Computed values

orthorhombic intermetallic NaInSn₂ (space group No. 19), (001) surface; DFT (r2SCAN); surface energy 0.42 J/m2